Crystal	Method	Remark	Result
amorphous Nb61La17Ti12Si10 oxide	r2SCAN with HSE06's shift	a learned potential made the glass	calculated Tauc gap 4.22 eV; refractive index at 633 nm 2.117
melt-quenched amorphous Si–O–N (39.6 at.% Si, 23 at.% O and 37.5 at.% N)	r²SCAN	a learned potential made the glass	static dielectric constant 7.08
amorphous Sn51In29Si20 oxide	r2SCAN with HSE06's shift	a learned potential made the glass	calculated Tauc gap 2.69 eV; refractive index at 633 nm 1.951
melt-quenched amorphous Si22.5Al10.5Ti2.1O64.9	a learned potential	-	density 2.358 g/cm³; number density 69.15 atoms/nm³; mean coordination of the cations 4.087